[r2SCAN meta-GGA] Ni6PbY12 (space group Im-3, No. 204), (211)-oriented surface: E_vac − EF = 3.05 eV